{"formula": "Hf1 Sr2 Te4", "sg": "Pbam, #55", "case": "(010) surface, t_film = 19.7 Å", "xc": "N12-SX", "conduction band minimum below the vacuum level [eV]": 3.22}
{"formula": "GdFe2B2", "sg": "I4/mmm", "xc": "TM", "DOS near EF (about ±0.2 eV) [states/eV per atom]": 0.664, "electron spin polarization in an energy window around EF [%]": -42.82, "largest atomic spin magnetic moment [Bohr magnetons]": 6.814}
{"formula": "Co3 Ni1 Pd1", "sg": "R3m, #160", "case": "(11-20) surface, t_film = 7.6 Å", "xc": "HSE06 hybrid DFT", "remark": "doubtful: the run may have ended in a false, metastable or unconverged electronic or spin state", "work function [eV]": 4.33}
{"formula": "Ba1 F6 V2", "sg": "P-31m, #162", "case": "neutral vanadium vacancy, 27-atom supercell, referenced to the pure elements", "xc": "DFT (PBEsol)", "remark": "not the ground state", "formation energy [eV]": -1.68}